First-principles data

reconstructed, unterminated β-Si3N4(0001) slab, one impact of a neutral 5 eV O atom, normal incidence, impact parameters 1.78 Å to N (0.8 Å deep) and 0.46 Å to Si (1.9 Å deep), slab at 0 K, depth measured from the topmost host atom, positive inward by r²SCAN molecular dynamics (remark: the total energy wasn't well conserved; one trajectory, not a mean) → kinetic energy of the substrate at t = 54.7 fs 1.90 eV, kinetic energy of the substrate at t = 68.2 fs 2.67 eV, kinetic energy of the substrate at t = 82.1 fs 2.78 eV, kinetic energy of the substrate at t = 103.3 fs 3.23 eV, kinetic energy of the substrate at t = 165 fs 2.62 eV, kinetic energy of the substrate at t = 207.1 fs 1.92 eV
bare Si(100), with buckled dimers (p(2×2)), one impact of a neutral 50 eV Ar atom, incident at 55° from the normal, on a line that passes 1.52 Å from Si 0.7 Å below the top and 1.34 Å from Si 1.4 Å below the top, slab at 0 K, depths below the host's highest atom, negative above it by r²SCAN molecular dynamics (remark: one trajectory, not a mean) → kinetic energy of the substrate at t = 26 fs 0.01 eV, kinetic energy of the substrate at t = 30.2 fs 0.05 eV, kinetic energy of the substrate at t = 48.4 fs 4.43 eV, kinetic energy of the substrate at t = 51.8 fs 12.19 eV, kinetic energy of the substrate at t = 98.7 fs 31.78 eV, kinetic energy of the substrate at t = 179.8 fs 6.53 eV